DFT results

- B2 WMo (space group Pm-3m), (110) surface, sites: 1: RPA, on RPBE's structures adsorption energy of H2O in the RPA -0.59 eV, adsorption energy of NH3 in the RPA -0.99 eV, adsorption energy of H2O less that of NH3 in the RPA 0.39 eV